Q: What does r²SCAN give for the (110) face of BaCu2O2 (I41/amd, No. 141)?
A: The γ_surf is 0.80 J m⁻².